First-principles data

crystal, theory, result
"F-43m InP(110) on Pbam PbZrO3(100), fit 2", r2SCAN+rVV10 with HSE06 band edges, valence band step from PbZrO3 to InP 0.677 eV; conduction band step from PbZrO3 to InP -1.47 eV
PbSe(110)/ZrSiO4(100), r2SCAN+rVV10 with HSE06 band edges, valence band step from ZrSiO4 to PbSe 3.80 eV; conduction band step from ZrSiO4 to PbSe -2.38 eV
Co3O4(100)/LiCoO2(10-14), r2SCAN+rVV10 with HSE06 band edges, valence band step from LiCoO2 to Co3O4 -0.0145 eV; conduction band step from LiCoO2 to Co3O4 -1.07 eV
P21/c Pb2O3(10-1) on Pnma MgB4(001), r2SCAN+rVV10 with HSE06 band edges, valence band step from MgB4 to Pb2O3 -2.01 eV; conduction band step from MgB4 to Pb2O3 -0.699 eV